First-principles data

With r²SCAN+rVV10, we obtain for wurtzite AlN with Dy on 25% of the cation sites (stress-free, one quasi-random Al36Dy12N48 cell, lowest unconstrained path found for polarization reversal in 48 formula units) (remark: not checked against measurements) a barrier height for polarization switching of 61.4 meV per formula unit.